Q: What does r2SCAN+rVV10 give for TaMoPt₂Se₈ (P-6m2) ([1-100] axis strained uniaxially by +1.6%)?
A: The near-Fermi-level density of states (DOS, window half-width ≈ 0.4 eV) is 0.518 states/eV per atom, the E_strained − E_unstrained is 1.789 meV atom⁻¹ and the uniaxial stress σ (positive in tension) is 1.648 GPa.

Q: What does rev-vdW-DF2 give for NbSn₃S₈ (Cmmm) (at 1.5 gigapascals)?
A: The near-Fermi-level density of states (DOS, window half-width ≈ 0.4 eV) is 0.412 states/eV per atom.

Q: What does PBEsol give for Ta₂Nb₃MoC₆ (P3m1)?
A: The near-Fermi-level density of states (DOS, window half-width ≈ 0.4 eV) is 0.375 states/eV per atom, the modulus of rigidity (Hill average) is 221.9 GPa, the Young's modulus E in the Hill approximation is 544.9 GPa, the elastic constant C11 is 616.4 GPa, the elastic constant C12 is 165.6 GPa and the elastic constant C13 is 218.1 GPa.

Task: estimate the PW91 result for Ta5TiC3Si3 (Cm).
Answer: near-Fermi-level density of states (DOS, window half-width ≈ 0.4 eV) 0.428 states/eV per atom

Task: estimate the PBE result for MgCu5O6 (Cm).
Answer: near-Fermi-level density of states (DOS, window half-width ≈ 0.4 eV) 0.984 states/eV per atom, spin polarization around the Fermi energy -15.81 % and largest local magnetic moment (spin contribution) 0.295 Bohr magnetons

Q: What does PBEsol give for ordered VW₀.₅Mo₀.₅Te₄ (Pmm2) (ε_biax = +1.5% in the (010) plane) (remark: doubtful)?
A: The near-Fermi-level density of states (DOS, window half-width ≈ 0.4 eV) is 0.529 states/eV per atom.

Task: estimate the r²SCAN result for ordered W₀.₇₅Mo₀.₂₅Ge₀.₂₅Si₁.₇₅ (Cm).
Answer: near-Fermi-level density of states (DOS, window half-width ≈ 0.4 eV) 0.109 states/eV per atom

Task: estimate the r²SCAN result for InCuO (Cmme) (remark: doubtful: it relaxed to a cell whose proportions differ from the given one's by over 8%).
Answer: near-Fermi-level density of states (DOS, window half-width ≈ 0.4 eV) 0.126 states/eV per atom

Task: estimate the rVV10 result for WTa₃Se₄Te₄ (P3m1) ([0001] axis strained uniaxially by +1%) (remark: doubtful).
Answer: near-Fermi-level density of states (DOS, window half-width ≈ 0.4 eV) 0.602 states/eV per atom

Q: What does PBE give for Ti₃Mo₃C₄Si₂ (P3m1) (ε_biax = +1.6% in the (0001) plane)?
A: The near-Fermi-level density of states (DOS, window half-width ≈ 0.4 eV) is 0.495 states/eV per atom.

Q: What does PBE give for HfZrNb2O8 (Pmm2) (+2.25% biaxial strain in the (001) plane) (remark: doubtful: the average over energy may be far from the value at the Fermi level itself, and can even change the other way)?
A: The near-Fermi-level density of states (DOS, window half-width ≈ 0.4 eV) is 0.502 states/eV per atom.

Task: estimate the PBEsol result for tetragonal La-4310 (ε_biax = +0.8% in the (001) plane).
Answer: near-Fermi-level density of states (DOS, window half-width ≈ 0.4 eV) 0.239 states/eV per atom, E_strained − E_unstrained 1.069 meV atom⁻¹ and mean biaxial stress (tension positive) 2.147 GPa

Q: What does PBEsol give for ZrWMo₄N₆ (P3m1) (+2.4% [1-100] uniaxial strain, lateral dimensions fixed)?
A: The near-Fermi-level density of states (DOS, window half-width ≈ 0.4 eV) is 0.428 states/eV per atom, the E_strained − E_unstrained is 9.795 meV atom⁻¹ and the uniaxial stress σ (positive in tension) is 12.97 GPa.

Q: What does r²SCAN give for Fe2AsSb (Amm2)?
A: The near-Fermi-level density of states (DOS, window half-width ≈ 0.4 eV) is 0.748 states/eV per atom, the spin polarization around the Fermi energy is -37.07 % and the largest local magnetic moment (spin contribution) is 2.141 Bohr magnetons.

Task: estimate the PBE result for CsLuAg₈Sb₄ (C2/m).
Answer: near-Fermi-level density of states (DOS, window half-width ≈ 0.4 eV) 0.243 states/eV per atom

Q: What does optB88-vdW give for HfZrTi₄N₆ (C2/m)?
A: The near-Fermi-level density of states (DOS, window half-width ≈ 0.4 eV) is 0.384 states/eV per atom.